Compound & Case & Theory & Remark & Result \\
\hline
isolated neutral Be–Xe atom pair & lowest electronic state found, classical scattering, repulsive part of the potential, vs. center-of-mass energy & scalar-relativistic ωB97M-V & not checked against measurements & transport cross-section σ_tr at E = 100 eV 2.92 Å²; transport cross-section σ_tr at E = 300 eV 1.49 Å²; transport cross-section σ_tr at E = 1000 eV 0.640 Å²; transport cross-section σ_tr at E = 3000 eV 0.259 Å² \\
isolated neutral Li–Se atom pair & lowest electronic state found, classical scattering, repulsive part of the potential, vs. center-of-mass energy & scalar-relativistic MP2 & not checked against measurements & transport cross-section σ_tr at E = 100 eV 1.76 Å²; transport cross-section σ_tr at E = 300 eV 0.901 Å²; transport cross-section σ_tr at E = 1000 eV 0.359 Å²; transport cross-section σ_tr at E = 3000 eV 0.134 Å² \\
isolated neutral C–Si atom pair & lowest electronic state found, classical scattering, repulsive part of the potential, vs. center-of-mass energy & scalar-relativistic MP2 & not checked against measurements; less sure, as one determinant describes the pair poorly & transport cross-section σ_tr at E = 100 eV 1.80 Å²; transport cross-section σ_tr at E = 300 eV 0.896 Å²; transport cross-section σ_tr at E = 1000 eV 0.374 Å²; transport cross-section σ_tr at E = 3000 eV 0.135 Å² \\
isolated neutral Li–Ti atom pair & lowest electronic state found, classical scattering, repulsive part of the potential, vs. center-of-mass energy & scalar-relativistic PBE0 & not checked against measurements & transport cross-section σ_tr at E = 100 eV 1.60 Å²; transport cross-section σ_tr at E = 300 eV 0.750 Å²; transport cross-section σ_tr at E = 1000 eV 0.293 Å²; transport cross-section σ_tr at E = 3000 eV 0.103 Å² \\
isolated neutral Te–Ir atom pair & lowest electronic state found, classical scattering, repulsive part of the potential, vs. center-of-mass energy & scalar-relativistic LDA & not checked against measurements & transport cross-section σ_tr at E = 100 eV 5.59 Å²; transport cross-section σ_tr at E = 300 eV 3.75 Å²; transport cross-section σ_tr at E = 1000 eV 2.18 Å²; transport cross-section σ_tr at E = 3000 eV 1.23 Å² \\
isolated neutral O–Ba atom pair & lowest electronic state found, classical scattering, repulsive part of the potential, vs. center-of-mass energy & scalar-relativistic MP2 & not checked against measurements & transport cross-section σ_tr at E = 100 eV 3.11 Å²; transport cross-section σ_tr at E = 300 eV 1.93 Å²; transport cross-section σ_tr at E = 1000 eV 0.939 Å²; transport cross-section σ_tr at E = 3000 eV 0.431 Å² \\
an isolated pair of neutral I and Ba atoms & lowest electronic state found, classical scattering by the repulsive part of the potential, by centre-of-mass energy & scalar-relativistic r2SCAN & not checked against measurements & transport cross-section σ_tr at E = 100 eV 6.78 Å²; transport cross-section σ_tr at E = 300 eV 4.09 Å²; transport cross-section σ_tr at E = 1000 eV 2.20 Å²; transport cross-section σ_tr at E = 3000 eV 1.15 Å² \\
an isolated pair of neutral N and Nb atoms & lowest electronic state found, classical scattering by the repulsive part of the potential, by centre-of-mass energy & scalar-relativistic Hartree-Fock & not checked against measurements & transport cross-section σ_tr at E = 100 eV 2.50 Å²; transport cross-section σ_tr at E = 300 eV 1.53 Å²; transport cross-section σ_tr at E = 1000 eV 0.739 Å²; transport cross-section σ_tr at E = 3000 eV 0.326 Å² \\
isolated neutral Ga–Lu atom pair & lowest electronic state found, classical scattering, repulsive part of the potential, vs. center-of-mass energy & scalar-relativistic CCSD(T) & not checked against measurements; less sure, as one determinant describes the pair poorly & transport cross-section σ_tr at E = 100 eV 4.47 Å² \\
isolated neutral Li–Mo atom pair & lowest electronic state found, classical scattering, repulsive part of the potential, vs. center-of-mass energy & scalar-relativistic Hartree-Fock & not checked against measurements & transport cross-section σ_tr at E = 100 eV 2.03 Å²; transport cross-section σ_tr at E = 300 eV 1.03 Å²; transport cross-section σ_tr at E = 1000 eV 0.443 Å²; transport cross-section σ_tr at E = 3000 eV 0.167 Å² \\
isolated neutral Cl–Zn atom pair & lowest electronic state found, classical scattering, repulsive part of the potential, vs. center-of-mass energy & scalar-relativistic r2SCAN & not checked against measurements & transport cross-section σ_tr at E = 100 eV 3.18 Å²; transport cross-section σ_tr at E = 300 eV 1.87 Å²; transport cross-section σ_tr at E = 1000 eV 0.985 Å²; transport cross-section σ_tr at E = 3000 eV 0.470 Å² \\
an isolated pair of neutral S and Cl atoms & lowest electronic state found, classical scattering by the repulsive part of the potential, by centre-of-mass energy & scalar-relativistic MP2 & not checked against measurements & transport cross-section σ_tr at E = 100 eV 3.26 Å²; transport cross-section σ_tr at E = 300 eV 1.84 Å²; transport cross-section σ_tr at E = 1000 eV 0.800 Å²; transport cross-section σ_tr at E = 3000 eV 0.342 Å² \\
isolated neutral Au–Hg atom pair & lowest electronic state found, classical scattering, repulsive part of the potential, vs. center-of-mass energy & scalar-relativistic r2SCAN & not checked against measurements & transport cross-section σ_tr at E = 100 eV 6.12 Å²; transport cross-section σ_tr at E = 300 eV 4.06 Å²; transport cross-section σ_tr at E = 1000 eV 2.38 Å²; transport cross-section σ_tr at E = 3000 eV 1.38 Å² \\
isolated neutral K–V atom pair & lowest electronic state found, classical scattering, repulsive part of the potential, vs. center-of-mass energy & scalar-relativistic MP2 & not checked against measurements; less sure, as one determinant describes the pair poorly & transport cross-section σ_tr at E = 100 eV 3.32 Å²; transport cross-section σ_tr at E = 300 eV 1.90 Å²; transport cross-section σ_tr at E = 1000 eV 0.956 Å²; transport cross-section σ_tr at E = 3000 eV 0.441 Å² \\
isolated neutral Si–Hf atom pair & lowest electronic state found, classical scattering, repulsive part of the potential, vs. center-of-mass energy & scalar-relativistic CCSD(T) & not checked against measurements; less sure, as one determinant describes the pair poorly & transport cross-section σ_tr at E = 100 eV 3.96 Å²; transport cross-section σ_tr at E = 300 eV 2.41 Å²; transport cross-section σ_tr at E = 1000 eV 1.23 Å² \\
single gas-phase pair of neutral F atoms & lowest electronic state found, classical scattering, repulsive part of the potential, vs. center-of-mass energy & scalar-relativistic MP2 & not checked against measurements & transport cross-section σ_tr at E = 100 eV 1.41 Å² \\
isolated neutral P–W atom pair & lowest electronic state found, classical scattering, repulsive part of the potential, vs. center-of-mass energy & scalar-relativistic MP2 & not checked against measurements; less sure, as one determinant describes the pair poorly & transport cross-section σ_tr at E = 100 eV 3.98 Å²; transport cross-section σ_tr at E = 300 eV 2.46 Å²; transport cross-section σ_tr at E = 1000 eV 1.29 Å² \\
isolated neutral K–Ga atom pair & lowest electronic state found, classical scattering, repulsive part of the potential, vs. center-of-mass energy & scalar-relativistic CCSD(T) & not checked against measurements & transport cross-section σ_tr at E = 100 eV 3.69 Å²; transport cross-section σ_tr at E = 300 eV 2.08 Å²; transport cross-section σ_tr at E = 1000 eV 1.05 Å²; transport cross-section σ_tr at E = 3000 eV 0.518 Å² \\
an isolated pair of neutral B and Ta atoms & lowest electronic state found, classical scattering by the repulsive part of the potential, by centre-of-mass energy & scalar-relativistic LDA & not checked against measurements & transport cross-section σ_tr at E = 100 eV 2.45 Å²; transport cross-section σ_tr at E = 300 eV 1.45 Å²; transport cross-section σ_tr at E = 1000 eV 0.701 Å²; transport cross-section σ_tr at E = 3000 eV 0.320 Å² \\
isolated neutral Ti–Rb atom pair & lowest electronic state found, classical scattering, repulsive part of the potential, vs. center-of-mass energy & scalar-relativistic r2SCAN & not checked against measurements & transport cross-section σ_tr at E = 100 eV 4.22 Å²; transport cross-section σ_tr at E = 300 eV 2.51 Å²; transport cross-section σ_tr at E = 1000 eV 1.27 Å²; transport cross-section σ_tr at E = 3000 eV 0.616 Å² \\
an isolated pair of neutral Zn and Kr atoms & lowest electronic state found, classical scattering by the repulsive part of the potential, by centre-of-mass energy & scalar-relativistic MP2 & not checked against measurements & transport cross-section σ_tr at E = 100 eV 3.96 Å²; transport cross-section σ_tr at E = 300 eV 2.43 Å²; transport cross-section σ_tr at E = 1000 eV 1.37 Å²; transport cross-section σ_tr at E = 3000 eV 0.709 Å² \\
isolated neutral Zr–La atom pair & lowest electronic state found, classical scattering, repulsive part of the potential, vs. center-of-mass energy & scalar-relativistic Hartree-Fock & not checked against measurements & transport cross-section σ_tr at E = 100 eV 5.74 Å²; transport cross-section σ_tr at E = 300 eV 3.62 Å²; transport cross-section σ_tr at E = 1000 eV 1.95 Å²; transport cross-section σ_tr at E = 3000 eV 1.04 Å² \\
isolated neutral H–Ag atom pair & lowest electronic state found, classical scattering, repulsive part of the potential, vs. center-of-mass energy & scalar-relativistic r2SCAN & not checked against measurements & transport cross-section σ_tr at E = 100 eV 1.02 Å²; transport cross-section σ_tr at E = 300 eV 0.512 Å²; transport cross-section σ_tr at E = 1000 eV 0.188 Å²; transport cross-section σ_tr at E = 3000 eV 0.0600 Å² \\
an isolated pair of neutral Zr and Ru atoms & lowest electronic state found, classical scattering by the repulsive part of the potential, by centre-of-mass energy & scalar-relativistic PBE0 & not checked against measurements & transport cross-section σ_tr at E = 100 eV 4.35 Å²; transport cross-section σ_tr at E = 300 eV 2.96 Å²; transport cross-section σ_tr at E = 1000 eV 1.74 Å²; transport cross-section σ_tr at E = 3000 eV 0.915 Å² \\
isolated neutral Zr–Ag atom pair & lowest electronic state found, classical scattering, repulsive part of the potential, vs. center-of-mass energy & scalar-relativistic r2SCAN & not checked against measurements & transport cross-section σ_tr at E = 100 eV 4.79 Å²; transport cross-section σ_tr at E = 300 eV 3.09 Å²; transport cross-section σ_tr at E = 1000 eV 1.79 Å²; transport cross-section σ_tr at E = 3000 eV 0.955 Å² \\
an isolated pair of neutral Si and Pd atoms & lowest electronic state found, classical scattering by the repulsive part of the potential, by centre-of-mass energy & scalar-relativistic MP2 & not checked against measurements; less sure, as one determinant describes the pair poorly & transport cross-section σ_tr at E = 300 eV 2.27 Å²; transport cross-section σ_tr at E = 1000 eV 1.15 Å²; transport cross-section σ_tr at E = 3000 eV 0.553 Å² \\
isolated neutral Sn–Pb atom pair & lowest electronic state found, classical scattering, repulsive part of the potential, vs. center-of-mass energy & scalar-relativistic r2SCAN & not checked against measurements & transport cross-section σ_tr at E = 100 eV 5.87 Å²; transport cross-section σ_tr at E = 300 eV 3.92 Å²; transport cross-section σ_tr at E = 1000 eV 2.30 Å²; transport cross-section σ_tr at E = 3000 eV 1.28 Å² \\
isolated neutral H–S atom pair & lowest electronic state found, classical scattering, repulsive part of the potential, vs. center-of-mass energy & scalar-relativistic CCSD(T) & not checked against measurements & transport cross-section σ_tr at E = 100 eV 0.737 Å²; transport cross-section σ_tr at E = 300 eV 0.285 Å²; transport cross-section σ_tr at E = 1000 eV 0.0786 Å²; transport cross-section σ_tr at E = 3000 eV 0.0201 Å² \\
isolated neutral Ca–Ag atom pair & lowest electronic state found, classical scattering, repulsive part of the potential, vs. center-of-mass energy & scalar-relativistic MP2 & not checked against measurements & transport cross-section σ_tr at E = 100 eV 4.08 Å²; transport cross-section σ_tr at E = 300 eV 2.49 Å²; transport cross-section σ_tr at E = 1000 eV 1.36 Å²; transport cross-section σ_tr at E = 3000 eV 0.684 Å² \\
single gas-phase pair of neutral Tc atoms & lowest electronic state found, classical scattering, repulsive part of the potential, vs. center-of-mass energy & scalar-relativistic PBE0 & not checked against measurements & transport cross-section σ_tr at E = 100 eV 4.35 Å²; transport cross-section σ_tr at E = 300 eV 2.96 Å²; transport cross-section σ_tr at E = 1000 eV 1.76 Å²; transport cross-section σ_tr at E = 3000 eV 0.942 Å² \\
isolated neutral Ba–Tl atom pair & lowest electronic state found, classical scattering, repulsive part of the potential, vs. center-of-mass energy & scalar-relativistic CCSD(T) & not checked against measurements & transport cross-section σ_tr at E = 100 eV 6.37 Å²; transport cross-section σ_tr at E = 300 eV 4.08 Å²; transport cross-section σ_tr at E = 1000 eV 2.37 Å²; transport cross-section σ_tr at E = 3000 eV 1.32 Å² \\
isolated neutral Si–P atom pair & lowest electronic state found, classical scattering, repulsive part of the potential, vs. center-of-mass energy & scalar-relativistic CCSD(T) & not checked against measurements & transport cross-section σ_tr at E = 100 eV 2.89 Å²; transport cross-section σ_tr at E = 300 eV 1.52 Å²; transport cross-section σ_tr at E = 1000 eV 0.703 Å²; transport cross-section σ_tr at E = 3000 eV 0.283 Å² \\